Simulation summary

Compound	Space group	Case	Functional	Remark	Density of states within about 0.2 eV of the Fermi energy [states/eV per atom]
AuAl₈	I4/mmm, tetragonal	-	HSE03	-	0.290
Mg₄ZrAg₅	P4/mmm, tetragonal	(110) facet, 8.9 Å film	r²SCAN+SOC	doubtful	0.572